DFT results

formula & symmetry & case & theory & remark & result \\
\hline
Co₅WSi₄ & P4/mmm & - & MACE-MPA-0 (machine-learned potential) & - & cell volume per atom 11 Å^3/atom \\
Ru₄IrNiAl₄ & P4mm & - & r2SCAN & - & cell volume per atom 13 Å^3/atom \\
Zr₃Se₂ & I4/mmm & (100) slab, 5.5 Å thick film & r2SCAN+SOC & doubtful: it includes the strain energy of another functional's geometry & surface energy 1.6 J/m^2 \\
TaRuRhGe & - & (100)-cut slab, about 8 Å thick, with cobalt in place of the outermost rhodium & HSE06 & - & electron work function 4.6 eV \\
LaBrI₂ & P2₁/m & neutral interstitial Li (Liᵢ), vs. pure elements, 32 atoms/cell & HSE06 & doubtful: it includes the strain energy of another functional's geometry & ΔE_f 0.3 eV \\
VW₂Si₆ & I4/mmm & vanadium-site Ta (Ta_V), 1 out of 4 & r2SCAN & - & cell length a 3.194 Å; lattice constant c 23.47 Å; mean dopant-site bond length (CN = 10) 2.628 Å; atomic volume change ΔΩ/Ω_0 1.241 % \\
SrCaI₄ & P2/m & nanosheet, thickness 1 layer & HSE06+D3 & doubtful & CBM effective mass 0.55 m_e \\
Sc3InN4 & Pmmn & (010) surface, 11.3 Å film & r2SCAN & - & mean nearest-neighbour distance 2.217 Å; geometric slab thickness excluding atomic radii 9.204 Å; separation of the closest pair of atoms 2.168 Å \\